DFT results

Compound; Space group; System; Theory; Remark; ³³S Fermi contact hyperfine coupling [MHz]; Dipolar part T of the ³³S hyperfine tensor (A∥ = A_iso + 2T) [MHz]
wurtzite AlN; P63mc; S on N's site next to a vacancy of Al, charge -1, spin 1/2, about C1 symmetry, nucleus: S with 3 Al at 2.21 to 2.24 Å, part of the defect, 3.0 Å from the atom with the most spin; PBEsol on HSE06 geometries; the isotropic part lacks core polarization; 9.48; 4.78
monoclinic HfO2; P21/c; S on O's site next to Si on Hf's site, charge +1, spin 1/2, on the O site with 4 Hf at a mean 2.20 Å, about C1 symmetry, nucleus: S with 1 Si at 2.18 Å, 1 O at 2.35 Å and 3 Hf at 2.57 to 2.76 Å, part of the defect and with the most spin; DD-PBE0 on HSE06 geometries; "this charge is never the stable one; the isotropic part lacks core polarization"; 31.1; 51.7
zinc-blende BN; -; S-vacancy pair (S_N–v_B), charge +1, spin 1/2, about Cs symmetry, nucleus: S with 3 B at 1.88 to 1.89 Å, part of the defect, 2.37 Å from the atom with the most spin; r2SCAN on HSE06 geometries; "may be spin-contaminated; the isotropic part lacks core polarization"; 61.2; 9.80
HfZrO4; Pc, #7; O-site S, polar orthorhombic phase, Hf and Zr in alternate (001) planes, charge +3, spin 1/2, on the O site with 2 Hf and 1 Zr at a mean 2.11 Å, about C1 symmetry, nucleus: S with 1 O at 1.64 Å, 1 Zr at 2.46 Å and 3 Hf at 2.51 to 3.03 Å, part of the defect and with the most spin; DD-PBE0 on HSE06 geometries; "this charge is never the stable one; the isotropic part lacks core polarization"; 111; 47.1
diamond-cubic Ge; Fd-3m, #227; S-O pair (S_Ge–O_i), at the measured lattice, charge +1, spin 1/2, about C1 symmetry, nucleus: S with 3 Ge at 2.34 to 2.47 Å, part of the defect, 2.88 Å from the atom with the most spin; DD-PBE0 on HSE06 geometries; the isotropic part lacks core polarization; 159; 3.48
β-Ga2O3; -; O-site S, charge +3, spin 1/2, on the O site with 3 Ga at a mean 1.91 Å, about C1 symmetry, nucleus: S with 1 O at 1.58 Å and 2 Ga at 2.36 to 2.51 Å, part of the defect and with the most spin; DD-PBE0 on HSE06 geometries; "this charge is never the stable one; the isotropic part lacks core polarization"; 28.9; 68.0
ZB InP; -; S-vacancy pair (S_P–v_In), charge 0, spin 1, about Cs symmetry, nucleus: S with 3 In at 2.54 to 2.55 Å, part of the defect, 4.33 Å from the atom with the most spin; PBEsol on HSE06 geometries; "the ground state is unsure; the isotropic part lacks core polarization"; 0.36; 0.45
diamond cubic Si; -; Au-S pair (Au_Si–S_Si), charge 0, spin 1/2, about Cs symmetry, nucleus: S with 3 Si at 2.31 Å and 1 Au at 2.77 Å, part of the defect, 2.77 Å from the atom with the most spin; r2SCAN on HSE06 geometries; the isotropic part lacks core polarization; -0.10; 0.56
zinc-blende GaAs; F-43m, #216; Ga-S pair (Ga_As–S_As), charge 0, spin 1/2, about C1 symmetry, nucleus: S with 4 Ga at 2.43 to 2.52 Å, part of the defect, 4.06 Å from the atom with the most spin; DFT-HSE06; "sensitive to the k-mesh; the isotropic part lacks core polarization"; -1.47; 0.17